DFT results

ordered Al₀.₂₅Ga₀.₇₅O (P1) was studied in vdW-DF2, where its CBM effective mass equals 0.24 m₀.

Hf₂NbRh₆Zn₃ (Immm) was studied in r²SCAN, where its DOS within ~0.4 eV of EF equals 0.420 states/eV per atom.